{"formula": "Ta₂VC₃", "sg": "C2/m, no. 12", "case": "substitutional molybdenum impurity at the tantalum site, 1/10 substitution", "xc": "DFT-r2SCAN", "DOS within ~0.4 eV of EF [states/eV per atom]": 0.396}
{"formula": "Au5Sn", "sg": "R32", "xc": "DFT-PBE", "remark": "doubtful", "DOS within ~0.4 eV of EF [states/eV per atom]": 0.242}
{"formula": "CsCl-type CoFe", "case": "substitutional chromium impurity at the iron site, 1/16 substitution", "xc": "DFT-PBEsol", "DOS within ~0.4 eV of EF [states/eV per atom]": 0.780, "spin polarization around the Fermi energy [%]": -37.01, "total spin magnetic moment of the cell [μ_B]": 70.84, "maximum site-projected spin moment [μ_B]": 2.754}
{"formula": "Rh₃Co₂Ni", "sg": "R32, no. 155", "xc": "DFT-PBEsol", "DOS within ~0.4 eV of EF [states/eV per atom]": 1.307, "spin polarization around the Fermi energy [%]": -14.29, "maximum site-projected spin moment [μ_B]": 1.848, "E_mix (ref. RhCo and RhNi, both P-6m2) [meV/atom]": -3.767}
{"formula": "NbW3Se8", "sg": "Pmm2", "case": "neutral W vacancy (site 3 of 3), 24-atom cell", "xc": "rev-vdW-DF2", "DOS within ~0.4 eV of EF [states/eV per atom]": 0.295}
{"formula": "LiBeIrCu", "sg": "F-43m, no. 216", "case": "substitutional platinum impurity at the copper site, 1/8 substitution", "xc": "r2SCAN+rVV10", "DOS within ~0.4 eV of EF [states/eV per atom]": 0.281}
{"formula": "NbMoS₂Se₂", "sg": "P3m1, no. 156", "case": "neutral antisite sulfur on the niobium sublattice, 24-atom supercell at -0.8% (0001) epitaxial strain", "xc": "PBE+D3(BJ)", "DOS within ~0.4 eV of EF [states/eV per atom]": 0.170}
{"formula": "MoCoSi", "sg": "F-43m, no. 216", "case": "neutral antisite silicon on the molybdenum sublattice, periodic cell with 24 atoms", "xc": "DFT-PBEsol", "remark": "doubtful", "DOS within ~0.4 eV of EF [states/eV per atom]": 0.887}
{"formula": "RuPdSi₄", "sg": "R-3m, no. 166", "case": "neutral ruthenium vacancy, periodic cell with 24 atoms", "xc": "WC", "remark": "doubtful", "DOS within ~0.4 eV of EF [states/eV per atom]": 0.357}
{"formula": "HfNbN₂", "sg": "P3m1, no. 156", "case": "neutral oxygen interstitial defect, periodic cell with 36 atoms", "xc": "DFT-PBEsol", "DOS within ~0.4 eV of EF [states/eV per atom]": 0.298}
{"formula": "MoNiCuAl", "sg": "Pmmm", "case": "Ga substituting for Al, 25% Ga", "xc": "DFT-r2SCAN", "DOS within ~0.4 eV of EF [states/eV per atom]": 0.908}
{"formula": "VWGe₂Si₂", "sg": "Amm2, no. 38", "case": "neutral antisite silicon on the tungsten sublattice, periodic cell with 36 atoms", "xc": "DFT-r2SCAN", "DOS within ~0.4 eV of EF [states/eV per atom]": 0.287}
{"formula": "NbW₃Se₂S₂Te₄", "sg": "Pm, no. 6", "xc": "PBE+D3(BJ)", "remark": "doubtful", "DOS within ~0.4 eV of EF [states/eV per atom]": 0.312}
{"formula": "Al₃In", "sg": "I4/mmm, no. 139", "case": "substitutional tin impurity at the aluminum site (site 2 of 2), 1/24 substitution", "xc": "DFT-PBE", "DOS within ~0.4 eV of EF [states/eV per atom]": 0.441}
{"formula": "V₂Mn", "sg": "P-3m1, no. 164", "case": "substitutional titanium impurity at the manganese site, 1/9 substitution", "xc": "DFT-PBE", "DOS within ~0.4 eV of EF [states/eV per atom]": 0.922}
{"formula": "Ge₆SiC", "sg": "P3m1, no. 156", "case": "substitutional boron impurity at the germanium site (site 3 of 6), 1/24 substitution", "xc": "GFN1-xTB (tight binding)", "DOS within ~0.4 eV of EF [states/eV per atom]": 0.151}
{"formula": "InGaTe2", "sg": "R-3m", "case": "neutral Ga vacancy, 28-atom cell", "xc": "DFT-r2SCAN", "DOS within ~0.4 eV of EF [states/eV per atom]": 0.333}
{"formula": "Si₂CGe", "sg": "P3m1, no. 156", "case": "substitutional bismuth impurity at the germanium site, 1/9 substitution", "xc": "DFT-PBEsol", "DOS within ~0.4 eV of EF [states/eV per atom]": 0.286}
{"formula": "Ba₂TiTaO₆", "sg": "P4/mmm, no. 123", "case": "neutral oxygen vacancy (next to 1 Ta and 1 Ti), periodic cell with 30 atoms", "xc": "DFT-PBE", "DOS within ~0.4 eV of EF [states/eV per atom]": 0.307}
{"formula": "CsBi₂", "sg": "Fd-3m, no. 227", "case": "substitutional antimony impurity at the bismuth site, 1/16 substitution", "xc": "DFT-PBEsol", "remark": "doubtful", "DOS within ~0.4 eV of EF [states/eV per atom]": 0.469}
{"formula": "CoNiSi₄", "sg": "R-3m, no. 166", "xc": "DFT-PBE", "DOS within ~0.4 eV of EF [states/eV per atom]": 0.177}
{"formula": "TiTaSi4", "sg": "F222", "xc": "DFT (LDA)", "DOS within ~0.4 eV of EF [states/eV per atom]": 0.277}
{"formula": "TaNbN₂", "sg": "Pmm2, no. 25", "case": "neutral antisite tantalum on the niobium sublattice, periodic cell with 32 atoms", "xc": "AM05", "DOS within ~0.4 eV of EF [states/eV per atom]": 0.087}
{"formula": "Ta₃AlSi₂C₅", "sg": "Cm, no. 8", "xc": "RPBE", "DOS within ~0.4 eV of EF [states/eV per atom]": 0.177}